[harmonic transition-state theory on r2SCAN+rVV10//rev-vdW-DF2] ScI3* + Al* → ScI2* + AlI* on the Al/Sc-terminated Al3Sc(111) surface (remark: the same calculation in rev-vdW-DF2 missed its lab check on barriers): log10 of the forward rate constant in s⁻¹ (200 °C, per site at unit coverages) = 3.0, log10 of the forward rate constant in s⁻¹ (300 °C, per site at unit coverages) = 4.6, log10 of the forward rate constant in s⁻¹ (400 °C, per site at unit coverages) = 5.7, log10 of the backward rate constant in s⁻¹ (300 °C, per site at unit coverages) = 11.8
[harmonic transition-state theory on rev-vdW-DF2] the reaction cyclo[C(CHC)CHCHCHCH]* → CHCHCHC(CH)CHC* on Ru(0001) (remark: this method missed its lab check on barriers): log10 of the forward rate constant in s⁻¹ (200 °C) = 3.1, log10 of the forward rate constant in s⁻¹ (300 °C) = 4.8, log10 of the forward rate constant in s⁻¹ (400 °C) = 6.0, log10 of the backward rate constant in s⁻¹ (300 °C) = 6.9